Computed values

Formula & Case & Functional & Remark & Result \\
\hline
a-Al$_{2}$O$_{3}$/a-InGa$_{3}$Zn$_{2}$O$_{8}$ stack & Zn atom (bonded to 5 O at 2.00 to 2.27 Å; bonded to the added O; 5.8 Å into the amorphous InGa3Zn2O8 from the interface) at interstitial O (charge 0; 6.4 Å into the amorphous InGa3Zn2O8 from the interface) in a stack & r2SCAN ΔSCF on HSE06 geometries & atoms' shifts narrowly missed their lab check; one small model of the interface; includes a wider rearrangement of the stack; atoms move off their sites & core-level Zn 2p binding-energy shift (relative to the same atom without the defect) -0.11 eV \\
gas-phase reaction MoCl3(NMe2)2 → MoCl3(NMe2) + NMe2 & - & a collision-limit estimate on ωB97M(2)//PBE0-D3(BJ) & not checked against measurements & log10 of an upper bound on the high-pressure rate constant in s⁻¹ (300 °C) 0.1; log10 of an upper bound on the high-pressure rate constant in s⁻¹ (400 °C) 2.9 \\
monoclinic HfO$_{2}$ & Ta$_\text{Hf}$–N$_\text{O}$ pair, energetically preferred configuration in each charge state & DD-r2SCAN & the pair may not be bound; not checked against measurements & relaxation volume (charge +3, Fermi level at the valence band top) -0.7 Å³; relaxation volume (charge +3, Fermi level at the conduction band bottom) 3.1 Å³ \\
tausonite (SrTiO$_{3}$) & Ir$_\text{Sr}$ & DD-RSH-CAM & spin-orbit coupling matters here, and is left out; less sure for a partly filled d or f shell & transition level above valence band (+2/+1) 1.90 eV; transition level below conduction band (+2/+1) 2.37 eV \\